Simulation summary

compound & system & method & remark & result \\
\hline
gaseous AsO2(OH)⁻ & doublet, anion of: hydroxodioxoarsenic & ωB97X-D3(BJ) & - & Hirshfeld charge on the As atom 0.28 e; least positive Hirshfeld charge on one lone O on the central As -0.53 e; most positive Hirshfeld charge on one lone O on the central As -0.51 e; Hirshfeld charge on the hydroxo ligand -0.24 e; Hirshfeld spin population on the As atom 0.44; lowest Hirshfeld spin population on one lone O on the central As 0.22 \\
gaseous AsHI⁺ & singlet, cation of: hydridoiodoarsenic & ωB97X-D3(BJ) & - & Hirshfeld charge on the As atom 0.58 e; Hirshfeld charge on the H atom 0.05 e; Hirshfeld charge on the I atom 0.37 e \\
gaseous AsCl2(SMe)⁺ & doublet, cation of: dichloro(methanethiolato)arsine & ωB97X-D3(BJ) & - & Hirshfeld charge on the As atom 0.46 e; Hirshfeld charge on each Cl atom 0.00 e; Hirshfeld charge on the methanethiolato ligand 0.54 e; Hirshfeld spin population on the As atom 0.00; lowest Hirshfeld spin population on one Cl atom 0.00; highest Hirshfeld spin population on one Cl atom 0.07 \\
gaseous As(SiH3) & name: (silyl)arsenic & ωB97X-D3(BJ) & - & Hirshfeld charge on the As atom 0.01 e; Hirshfeld charge on the silyl ligand -0.01 e; Hirshfeld spin population on the As atom 1.79; Hirshfeld spin population on the silyl ligand 0.21 \\
gaseous AsPhCl2⁺ & doublet, cation of: dichloro(phenyl)arsine & ωB97X-D3(BJ) & - & Hirshfeld charge on the As atom 0.52 e; Hirshfeld charge on the phenyl ligand 0.35 e; Hirshfeld charge on each Cl atom 0.07 e; Hirshfeld spin population on the As atom 0.47; Hirshfeld spin population on the phenyl ligand 0.26; Hirshfeld spin population on each Cl atom 0.13 \\
gaseous AsH(iPr)⁺ & singlet, rearranged, cation of: hydrido(isopropyl)arsenic & ωB97X-D3(BJ) & - & Hirshfeld charge on the As atom 0.52 e \\
gaseous As(SiH3)⁺ & doublet, rearranged, cation of: (silyl)arsenic & ωB97X-D3(BJ) & - & Hirshfeld charge on the As atom 0.36 e; Hirshfeld spin population on the As atom 0.86 \\
gaseous As(OEt)3⁻ & doublet, anion of: triethoxyarsine & ωB97X-D3(BJ) & the ion is at best metastable & Hirshfeld charge on the As atom 0.19 e; least positive Hirshfeld charge on one ethoxo ligand -0.44 e; most positive Hirshfeld charge on one ethoxo ligand -0.31 e; Hirshfeld spin population on the As atom 0.71; lowest Hirshfeld spin population on one ethoxo ligand 0.08; highest Hirshfeld spin population on one ethoxo ligand 0.11 \\
gaseous AsEt⁻ & doublet, anion of: ethylarsenic & ωB97X-D3(BJ) & - & Hirshfeld charge on the As atom -0.66 e; Hirshfeld charge on the ethyl ligand -0.34 e; Hirshfeld spin population on the As atom 0.91; Hirshfeld spin population on the ethyl ligand 0.09 \\
gaseous AsH2(iPr) & name: isopropylarsine & ωB97X-D3(BJ) & - & Hirshfeld charge on the As atom 0.08 e; Hirshfeld charge on each lone H on the central As -0.03 e; Hirshfeld charge on the isopropyl ligand -0.03 e \\
gaseous As(CF3)3⁺ & doublet, cation of: tris(trifluoromethyl)arsine & ωB97X-D3(BJ) & - & Hirshfeld charge on the As atom 0.48 e; Hirshfeld charge on each trifluoromethyl ligand 0.17 e; Hirshfeld spin population on the As atom 0.72; Hirshfeld spin population on each trifluoromethyl ligand 0.09 \\
gaseous AsOCl & name: chlorooxoarsenic & ωB97X-D3(BJ) & - & Hirshfeld charge on the As atom 0.49 e; Hirshfeld charge on the O atom -0.34 e; Hirshfeld charge on the Cl atom -0.15 e \\
gaseous As(OEt)3 & name: triethoxyarsine & ωB97X-D3(BJ) & - & Hirshfeld charge on the As atom 0.43 e; least positive Hirshfeld charge on one ethoxo ligand -0.15 e; most positive Hirshfeld charge on one ethoxo ligand -0.13 e \\
gaseous AsH & name: arsenic monohydride & ωB97X-D3(BJ) & - & Hirshfeld charge on the As atom 0.03 e; Hirshfeld charge on the H atom -0.03 e; Hirshfeld spin population on the As atom 1.94; Hirshfeld spin population on the H atom 0.06 \\
gaseous As(OEt)⁺ & doublet, cation of: ethoxoarsenic & ωB97X-D3(BJ) & - & Hirshfeld charge on the As atom 0.78 e; Hirshfeld charge on the ethoxo ligand 0.22 e; Hirshfeld spin population on the As atom 0.88; Hirshfeld spin population on the ethoxo ligand 0.13 \\
gaseous As(SiMe3)Cl2⁺ & doublet, cation of: dichloro(trimethylsilyl)arsine & ωB97X-D3(BJ) & - & Hirshfeld charge on the As atom 0.41 e; Hirshfeld charge on the trimethylsilyl ligand 0.54 e; Hirshfeld charge on each Cl atom 0.03 e; Hirshfeld spin population on the As atom 0.57; Hirshfeld spin population on the trimethylsilyl ligand 0.20; Hirshfeld spin population on each Cl atom 0.12 \\